Simulation summary

CaNi4O8 (R-3m), -3.6% biaxial strain in the (0001) plane
functional: CHGNet 0.3.0 (machine-learned potential)
total energy per atom referenced to zero strain: 14.34 meV/atom
average in-plane stress (tensile positive): -5.837 GPa

ordered Mg₀.₅Zn₀.₅O (P3m1), under uniaxial strain of -0.5% in the [1-100] direction
functional: RPBE
total energy per atom referenced to zero strain: 0.135 meV/atom
uniaxial stress (tension positive): -0.603 GPa

Al2 Ni1 Ru1 (P4/mmm), (001) plane strained biaxially by +3%, remaining dimensions unchanged
functional: PET-OMat-S (machine-learned potential)
total energy per atom referenced to zero strain: 26.28 meV/atom
average in-plane stress (tensile positive): 10.24 GPa

Ba2 O6 Sn1 Ti1 (P4/mmm), +1.2% (001) biaxial strain
functional: rigid-ion Morse (force field)
total energy per atom referenced to zero strain: 2.955 meV/atom
average in-plane stress (tensile positive): 2.879 GPa

Cs1 F3 Tl1 (Fm-3m), +2% (001) biaxial strain
functional: PET-MAD-S 1.6 (machine-learned potential)
total energy per atom referenced to zero strain: 3.920 meV/atom
average in-plane stress (tensile positive): 1.374 GPa

Hg3 In1 Na8 Pb4 (P-6m2), +1.5% (0001) biaxial strain
functional: PBEsol+D3(BJ)
remark: doubtful: it includes the strain energy of another functional's geometry
total energy per atom referenced to zero strain: 17.36 meV/atom

Ge1 Si5 (C2/m), under uniaxial strain of -2% in the [010] direction
functional: PBEsol
total energy per atom referenced to zero strain: 4.056 meV/atom
uniaxial stress (tension positive): -3.194 GPa

Ba3 Hf1 O9 Ti2 (Cm), -0.75% (001) biaxial strain
functional: PBEsol
total energy per atom referenced to zero strain: 1.649 meV/atom
average in-plane stress (tensile positive): -2.551 GPa

BiSbSe3, sheet, +2% uniaxial strain along a shortest lattice vector
functional: PET-OMAD-S (machine-learned potential)
total energy per atom referenced to zero strain: 1.665 meV/atom
uniaxial stress (tension positive): 0.917 N/m

NaCl-type LiH, (111) plane strained biaxially by -3%, remaining dimensions unchanged
functional: PBE
total energy per atom referenced to zero strain: 5.322 meV/atom
average in-plane stress (tensile positive): -3.770 GPa

Ba2 Bi1 O6 Ta1 (R-3), (10-10) plane strained biaxially by +2.4%, remaining dimensions unchanged
functional: PBEsol
remark: doubtful: the cells may differ in a second way, such as a distortion that only some of them made, so their differences needn't come from the stated change
total energy per atom referenced to zero strain: 13.93 meV/atom
average in-plane stress (tensile positive): 6.188 GPa

Cu4SbAs (P4mm), +2% uniaxial strain along [100], other dimensions held
functional: PET-OMAD-S (machine-learned potential)
total energy per atom referenced to zero strain: 2.657 meV/atom
uniaxial stress (tension positive): 2.848 GPa

As2 Cl2 In1 Ta1 (Pm), (001) plane strained biaxially by +1.6%, remaining dimensions unchanged
functional: PBE+D3(BJ)
total energy per atom referenced to zero strain: 2.008 meV/atom
average in-plane stress (tensile positive): 0.834 GPa

Mn1 Pd1 Te2 (P-3m1), under uniaxial strain of -0.5% in the [0001] direction
functional: SevenNet-0 (machine-learned potential)
total energy per atom referenced to zero strain: 0.097 meV/atom
uniaxial stress (tension positive): -0.268 GPa

Bi1 Sb3 Te6 (R3m), uniaxially strained by -3.6% along [1-100], zero transverse strain
functional: PET-OMat-S+D3(BJ) (machine-learned potential)
total energy per atom referenced to zero strain: 7.857 meV/atom
uniaxial stress (tension positive): -2.248 GPa

Ge2 N2 O1 (Cmc2₁), -3% (010) biaxial strain
functional: PET-OMat-S (machine-learned potential)
total energy per atom referenced to zero strain: 17.06 meV/atom
average in-plane stress (tensile positive): -6.675 GPa

ordered Cd₀.₅Zn₀.₅S (P3m1), -1% (0001) biaxial strain
functional: PET-MAD-S 1.6 (machine-learned potential)
total energy per atom referenced to zero strain: 1.499 meV/atom
average in-plane stress (tensile positive): -1.084 GPa

hexagonal LaBr3 (P63/m), +2.4% biaxial strain in the (0001) plane, other dimensions held
functional: PBEsol
total energy per atom referenced to zero strain: 5.678 meV/atom
average in-plane stress (tensile positive): 1.235 GPa

Co1 Fe1 Ni1 Pt1 (Pmmm), -1.6% (001) biaxial strain
functional: SevenNet-l3i5 (machine-learned potential)
total energy per atom referenced to zero strain: 6.266 meV/atom
average in-plane stress (tensile positive): -5.269 GPa

ordered Ge₀.₉Si₀.₁ (I-4m2), shear strain of +1.5% between the [100] and [001] directions
functional: PBE
total energy per atom referenced to zero strain: 0.896 meV/atom
τ_shear: 0.825 GPa

O4 Ru1 (C2/c), -1.5% (100) biaxial strain
functional: PET-MAD-S 1.6+D3(BJ) (machine-learned potential)
total energy per atom referenced to zero strain: 0.509 meV/atom
average in-plane stress (tensile positive): -0.348 GPa

α-cristobalite SiO₂, +2.4% (001) biaxial strain
functional: PBEsol
total energy per atom referenced to zero strain: 1.842 meV/atom
average in-plane stress (tensile positive): 1.147 GPa

Fe1 Mn1 Ni1 Pt1 (Pmmm), -1% (100) biaxial strain
functional: MACE-MPA-0 (machine-learned potential)
remark: not the ground state
total energy per atom referenced to zero strain: 2.343 meV/atom
average in-plane stress (tensile positive): -2.954 GPa

rutile (TiO₂), under uniaxial strain of +2% in the [001] direction
functional: LDA
total energy per atom referenced to zero strain: 4.887 meV/atom
uniaxial stress (tension positive): 7.741 GPa